Simulation summary

According to HSEsol, monoclinic Bi4PdRh (space group P2/m) (remark: doubtful: the cell and its end members may not have kept one structure) has a formation energy referenced to the I4/mmm phases of Bi2Pd and Bi2Rh of -22.39 meV/atom.